Compound, Functional, Volume [Å³/atom]
CuAu-ordered In0.5Ga0.5Sb, PBEsol, 32